Calculated properties

At the optB86b-vdW level, SnGe2Si2 (Cm) (remark: doubtful: the gap is so narrow that the bands may be inverted) shows a directional harmonic mean hole mass ⟨1/mh*⟩⁻¹ of 0.088 m0.

According to RPBE, LaYAl2O6 (I-42m) has a directional harmonic mean hole mass ⟨1/mh*⟩⁻¹ of 1.121 m0.